Calculated properties

When C12H19NOZn (space group P-1) is calculated with r2SCAN+rVV10 shifted to the HSE06 gap, the energy at which direct absorption first reaches 1 per micrometre is 3.61 eV, the calculated absorption onset relative to the band gap is 0.08 eV, the energy at which direct absorption first reaches 10 per micrometre is 4.44 eV, the direct optical absorption coefficient α at λ = 589 nm is 0.00 per μm and the ideal PCE at 0.5 μm absorber thickness (direct transitions only) is 0.5 %.
We ran r2SCAN+rVV10 shifted to the HSE06 gap on C15H13F (space group Cc) and found that its energy at which direct absorption first reaches 1 per micrometre is 4.25 eV, its calculated absorption onset relative to the band gap is 0.02 eV, its energy at which direct absorption first reaches 10 per micrometre is 4.32 eV, its direct optical absorption coefficient α at λ = 589 nm is 0.00 per μm and its ideal PCE at 0.5 μm absorber thickness (direct transitions only) is 0.0 %.
We ran r2SCAN+U shifted to the HSE06 gap on B2BaMnO5 (space group P21/c) and found that its energy at which direct absorption first reaches 1 per micrometre is 5.24 eV, its calculated absorption onset relative to the band gap is 0.97 eV, its energy at which direct absorption first reaches 10 per micrometre is 6.65 eV, its direct optical absorption coefficient α at λ = 589 nm is 0.00 per μm and its ideal PCE at 0.5 μm absorber thickness (direct transitions only) is 0.0 %.
We ran r2SCAN shifted to the HSE06 gap with spin–orbit coupling on K3Bi2(PO4)3 (space group C2/c) and found that its energy at which direct absorption first reaches 1 per micrometre is 4.55 eV, its calculated absorption onset relative to the band gap is 0.01 eV, its energy at which direct absorption first reaches 10 per micrometre is 4.79 eV, its direct optical absorption coefficient α at λ = 589 nm is 0.00 per μm and its ideal PCE at 0.5 μm absorber thickness (direct transitions only) is 0.0 %.